Computed values

formula, symmetry, theory, remark, formation energy from the elements [eV/atom]
Ta2Se5, No. 15, DFT (LDA), doubtful: it includes the strain energy of another functional's geometry, -0.5
In2GaAlSb2AsP, Cm, vdW-DF, -, -0.3
Al3GaSe8, P1, rVV10, -, -0.6
Nb3C2, No. 127, DFT (r2SCAN), -, -0.3
SnGa2Au2, No. 164, DFT (r2SCAN), -, -0.1
VMnInF6, No. 149, DFT (PBEsol), -, -2.3
Li2GeSSe2, No. 44, DFT (r2SCAN), -, -0.9
KGeP, P63mc, PET-OMAD-S (machine-learned potential), -, -0.3